Simulation summary

TiMo2Si2C5 (P3m1) by DFT (r2SCAN) => cell parameter a 3.162 Å, c-axis length 13.72 Å
CaAuBi2 (I4/mmm), (100) surface, 7.0 Å thick film by hybrid DFT (HSE06) (remark: doubtful: it includes the strain energy of another functional's geometry) => γ_surf 0.52 J/m2
SiSTe (P21/c) by PET-OMat-S+D3(BJ) (machine-learned potential) => volume 28.0 A^3/atom
BaGa4O7 (P63/m) by MACE-MPA-0 (machine-learned potential) => B_0 126 GPa
InGaAl8P8Sb2 (C2) by PET-OMAD-S+D3(BJ) (machine-learned potential) => longitudinal acoustic velocity (polycrystalline average) 6.041 km/s, speed of sound (shear waves, polycrystal) 3.190 km/s, elastic-constant Debye temperature T_D 380.4 K
CuIn5 (I4/mcm), (100) surface, 3.5 Å thick film by DFT (PBEsol) (remark: doubtful) => DOS within ~0.2 eV of E_F 0.439 states/eV per atom
ScAsTe (P4/nmm), (100) surface, 7.8 Å thick film by HSE12s+SOC (remark: doubtful: this k-mesh is coarse for a metal) => workfunction 5.01 eV
CaPd2P2 (P2/m), neutral B_i defect, relative to the pure elements, supercell of 30 atoms by optB88-vdW (remark: doubtful: it includes the strain energy of another functional's geometry) => defect formation energy 2.21 eV